Calculated properties

SrGeF in C2/m, no. 12
functional: hybrid DFT (HSE06)
volume: 21 Å^3/atom

AuNiBi2 in P-3m1, no. 164
functional: DFT (PBEsol)
min. optical phonon freq. at Γ (imag. as negative): 79.48 cm-1

(001)-oriented FeCoNi surface in Pnma, no. 62, 11.2 Å film
functional: DFT (r2SCAN)
remark: doubtful: the cells may differ in a second way, such as a distortion that only some of them made, so their differences needn't come from the stated change
spin polarisation near the Fermi level: -48.81 %
largest on-site spin moment: 3.230 μ_B

Cs2VF4 in I4/mmm, (100) surface, 6.3 Å film
functional: HSE03
remark: not the ground state
largest on-site spin moment: 2.440 μ_B

ordered InP0.25As0.75 in P2221, no. 17
functional: hybrid DFT (HSE06)
theoretical largest eigenvalue gap in the neighborhood of the Fermi level: 0.611 eV
theoretical E_LUMO − E_HOMO: 0.611 eV

AuGa5Te8 in P-42m, no. 111, neutral antisite Ga on the Te sublattice (Ga(Te)) (next to 1 Au and 2 Ga), 28-atom cell, from the pure elements
functional: PET-OMat-S+D3(BJ) (machine-learned potential)
formation energy: 1.1 eV

MgPd7Te2 in I4/mmm, no. 139, neutral Pd monovacancy (V(Pd)) (8-fold site), 30-atom cell, from the pure elements
functional: DFT (PBEsol)
formation energy: 0.5 eV

Ca3PdNi in P21/m, (010) surface, 6.2 Å film
functional: DFT (r2SCAN)
mean nearest-neighbour (NN) spacing: 2.699 Å
vertical distance between the film's topmost and bottommost nuclei: 5.883 Å
shortest interatomic distance: 2.222 Å

(010)-oriented Cd3Hg2Se2Te3 surface in Cm, no. 8, 9.0 Å film
functional: DFT (r2SCAN)
ionisation energy: 5.6 eV

(11-20)-oriented Cd3HgS2Te2 surface in P3m1, no. 156, 8.7 Å film
functional: PET-MAD-S 1.6+D3(BJ) (machine-learned potential)
γ_surf: 0.3 J/m2

TiRhCu4 in F-43m, no. 216, Sc atom occupying a Ti lattice site (Sc(Ti)), 1 in 4
functional: r2SCAN+SOC
D(E) averaged from about 0.4 eV below to about 0.4 eV above EF: 0.630 states/eV per atom

Ba3Pt7Cu2 in R-3m, neutral Ba vacancy (20-fold site), 36-atom cell, from the pure elements
functional: DFT (PBEsol)
formation energy: 3.9 eV

(101)-oriented FeBi2 surface in I4/mcm, no. 140, 4.4 Å film
functional: hybrid DFT (HSE06)
remark: doubtful: it includes the strain energy of another functional's geometry
γ_surf: 0.4 J/m2

TaNb3Co4P4 in Pm, no. 6
functional: SOGGA11
volume: 13 Å^3/atom

(11-20)-oriented YScCu2Ga2 surface in P-3m1, no. 164, 8.5 Å film
functional: PET-MAD-S 1.6 (machine-learned potential)
γ_surf: 1.7 J/m2

(311)-oriented 3C-Ag surface, 15.9 Å film
functional: EAM (force field)
γ_surf: 0.8 J/m2
experiment: Ag (Fm-3m): mean surface energy = 1.14 J/m² (crystal-vapor)

Pt2AuZn3 in P4/mmm, (110) surface, 8.0 Å film
functional: hybrid DFT (HSE06)
electron work function: 4.7 eV

MgRh3B in C2, no. 5, Cd atom occupying a Mg lattice site (Cd(Mg)), 1 in 6
functional: DFT (r2SCAN)
a: 5.611 Å
lattice constant b: 8.215 Å
cell parameter along the c axis: 2.883 Å
mean dopant–nearest-neighbour distance: 2.441 Å
relative change in volume per atom: 0.561 %

Sc5In2GaN8 in Cm, P substituting for N (site 7 of 8), 1 in 32
functional: r2SCAN+rVV10
theoretical largest eigenvalue gap in the neighborhood of the Fermi level: 1.426 eV
theoretical E_LUMO − E_HOMO: 1.426 eV

(010)-oriented ordered In0.6Al0.4P surface in C2/m, no. 12, 7.5 Å film
functional: DFT (PBEsol)
electron work function: 4.8 eV

(010)-oriented Cs2Cu2SSe surface in Amm2, no. 38, 8.0 Å film
functional: DFT (r2SCAN)
ionisation energy: 2.7 eV

Ga2AlSb3 in P63mc, no. 186, neutral Al monovacancy (V(Al)), 36-atom cell, from the pure elements
functional: DFT (r2SCAN)
remark: doubtful
formation energy: 2.6 eV

γ′-Cu3Al
functional: MGGAC
D(E) averaged from about 0.4 eV below to about 0.4 eV above EF: 0.301 states/eV per atom

CaMgBi, (100)-cut slab, about 9 Å thick (on the ordered crystal's own axes)
functional: rMS-RPBEl
D(E) averaged from about 0.2 eV below to about 0.2 eV above EF: 0.319 states/eV per atom

Ti2RuAl3 in P63/mmc, no. 194, neutral H interstitial (H(i)), 36-atom cell, from the pure elements
functional: rev-vdW-DF2
remark: doubtful: it includes the strain energy of another functional's geometry
formation energy: -0.1 eV

InGa5PSb5 in P3m1
functional: DFT (r2SCAN)
a: 4.311 Å
cell parameter along the c axis: 21.17 Å

AuGaTe2 in I-42d, no. 122
functional: PET-OMat-S (machine-learned potential)
enthalpy of formation: -0.2 eV atom⁻¹

ScAsTe in P4/nmm, neutral Te vacancy, 24-atom cell, from the pure elements
functional: DFT (PBEsol)
formation energy: 1.7 eV

CaMgCu in Pbcm, no. 57
functional: r2SCAN+D3(BJ)-ATM
D(E) averaged from about 0.4 eV below to about 0.4 eV above EF: 0.477 states/eV per atom

Ti5NbAl6 in Immm, no. 71
functional: HISS
D(E) averaged from about 0.4 eV below to about 0.4 eV above EF: 0.461 states/eV per atom

CuIrCl6 in C2/m, no. 12, neutral Ir monovacancy (V(Ir)), 32-atom cell
functional: HSEsol
M_tot per cell: 7 μ_B
largest on-site spin moment: 0.695 μ_B

(110)-oriented Ti2Cr2C3 surface in C2/m, no. 12, 11.3 Å film
functional: DFT (r2SCAN)
electron work function: 3.0 eV